First-principles data

Task: estimate the r2SCAN+U+rVV10 result for C2H8N2O7V2Zn2 (P2_1).
Answer: bulk/shear modulus ratio 2.18, speed of sound (longitudinal) 5.05 km/s, sound velocity vT (shear mode) 2.69 km/s, average elastic wave velocity vm 3.01 km/s, TD 419 K and κL,min 1.3 W/(m·K)

Q: What does r²SCAN give for La2SnO2S3 (Pnma)?
A: The bulk/shear modulus ratio is 1.83, the speed of sound (longitudinal) is 4.75 km/s, the sound velocity vT (shear mode) is 2.67 km/s, the average elastic wave velocity vm is 2.97 km/s, the TD is 322 K and the κL,min is 0.74 W/(m·K).

Task: estimate the r2SCAN+rVV10 result for As10Te3 (R-3m) (remark: metallic, and in good metals electrons carry most of the heat).
Answer: bulk/shear modulus ratio 1.60, speed of sound (longitudinal) 3.53 km/s, sound velocity vT (shear mode) 2.06 km/s, average elastic wave velocity vm 2.29 km/s, TD 236 K and κL,min 0.51 W/(m·K)

Q: What does r2SCAN+rVV10 give for K5AgO2Te (P4/mmm)?
A: The bulk/shear modulus ratio is 2.21, the speed of sound (longitudinal) is 3.77 km/s, the sound velocity vT (shear mode) is 2.00 km/s, the average elastic wave velocity vm is 2.24 km/s, the TD is 216 K and the κL,min is 0.46 W/(m·K).

Task: estimate the r2SCAN+rVV10 result for GeAsTe (Pnna).
Answer: bulk/shear modulus ratio 1.70, speed of sound (longitudinal) 2.75 km/s, sound velocity vT (shear mode) 1.58 km/s, average elastic wave velocity vm 1.75 km/s, TD 169 K and κL,min 0.34 W/(m·K)

Task: estimate the r²SCAN result for intermetallic Nb3WMo (C2/m) (remark: metallic, and in good metals electrons carry most of the heat).
Answer: bulk/shear modulus ratio 3.35, speed of sound (longitudinal) 5.29 km/s, sound velocity vT (shear mode) 2.45 km/s, average elastic wave velocity vm 2.76 km/s, TD 319 K and κL,min 0.86 W/(m·K)

Task: estimate the r²SCAN result for La2IrCuC (P4/mmm) (remark: metallic, and in good metals electrons carry most of the heat).
Answer: bulk/shear modulus ratio 2.34, speed of sound (longitudinal) 4.40 km/s, sound velocity vT (shear mode) 2.29 km/s, average elastic wave velocity vm 2.57 km/s, TD 273 K and κL,min 0.64 W/(m·K)

Q: What does r2SCAN+rVV10 give for Ta2PdSe6 (C2/m) (remark: metallic, and in good metals electrons carry most of the heat)?
A: The bulk/shear modulus ratio is 2.00, the speed of sound (longitudinal) is 2.99 km/s, the sound velocity vT (shear mode) is 1.64 km/s, the average elastic wave velocity vm is 1.83 km/s, the TD is 193 K and the κL,min is 0.44 W/(m·K).

Task: estimate the r²SCAN result for Y8GeP3S4 (R-3m) (remark: metallic, and in good metals electrons carry most of the heat).
Answer: bulk/shear modulus ratio 1.45, speed of sound (longitudinal) 6.04 km/s, sound velocity vT (shear mode) 3.62 km/s, average elastic wave velocity vm 4.01 km/s, TD 423 K and κL,min 0.93 W/(m·K)

Q: What does r²SCAN give for intermetallic VCo8 (I4/mmm) (remark: metallic, and in good metals electrons carry most of the heat)?
A: The bulk/shear modulus ratio is 1.80, the speed of sound (longitudinal) is 6.27 km/s, the sound velocity vT (shear mode) is 3.54 km/s, the average elastic wave velocity vm is 3.94 km/s, the TD is 527 K and the κL,min is 1.5 W/(m·K).

Task: estimate the r²SCAN result for SmPS (Pnma).
Answer: bulk/shear modulus ratio 1.58, speed of sound (longitudinal) 5.25 km/s, sound velocity vT (shear mode) 3.08 km/s, average elastic wave velocity vm 3.41 km/s, TD 367 K and κL,min 0.83 W/(m·K)

Task: estimate the r2SCAN+rVV10 result for zirconium triselenide (P2_1/m).
Answer: bulk/shear modulus ratio 1.67, speed of sound (longitudinal) 3.46 km/s, sound velocity vT (shear mode) 2.00 km/s, average elastic wave velocity vm 2.22 km/s, TD 228 K and κL,min 0.50 W/(m·K)

Q: What does r²SCAN give for CaNi2Sn2 (C2/m) (remark: metallic, and in good metals electrons carry most of the heat)?
A: The bulk/shear modulus ratio is 3.84, the speed of sound (longitudinal) is 3.98 km/s, the sound velocity vT (shear mode) is 1.75 km/s, the average elastic wave velocity vm is 1.98 km/s, the TD is 216 K and the κL,min is 0.56 W/(m·K).

Task: estimate the r²SCAN result for Hf3PdAu2Al3 (P-62m) (remark: metallic, and in good metals electrons carry most of the heat).
Answer: bulk/shear modulus ratio 2.01, speed of sound (longitudinal) 4.73 km/s, sound velocity vT (shear mode) 2.59 km/s, average elastic wave velocity vm 2.89 km/s, TD 329 K and κL,min 0.81 W/(m·K)

Task: estimate the r²SCAN result for RhPt3Zn4 (P4/mmm) (remark: metallic, and in good metals electrons carry most of the heat).
Answer: bulk/shear modulus ratio 3.41, speed of sound (longitudinal) 4.40 km/s, sound velocity vT (shear mode) 2.02 km/s, average elastic wave velocity vm 2.28 km/s, TD 282 K and κL,min 0.81 W/(m·K)

Task: estimate the r²SCAN result for intermetallic AgAu4Sn (C2/m) (remark: metallic, and in good metals electrons carry most of the heat).
Answer: bulk/shear modulus ratio 9.38, speed of sound (longitudinal) 2.89 km/s, sound velocity vT (shear mode) 0.88 km/s, average elastic wave velocity vm 1.01 km/s, TD 113 K and κL,min 0.37 W/(m·K)